Task: estimate the PBEsol on HSE06 geometries result for Nb on Al's site in α-Al2O3 (R-3c) (charge +1, spin 1/2, about C1 symmetry).
Answer: total spin population on the Al atoms 0.03 electrons, total spin population on the Nb atoms 0.73 electrons and total spin population on the O atoms 0.24 electrons

Task: estimate the hybrid DFT (HSE06) result for Tc on Al's site in wurtzite AlN (P63mc) (charge -2, spin 2, about Cs symmetry, nucleus: Tc with 4 N at 2.13 to 2.28 Å, part of the defect and with the most spin) (remark: not checked against measurements).
Answer: quadrupole coupling constant CQ of ⁹⁹Tc 34.2 MHz and electric field gradient asymmetry parameter 0.23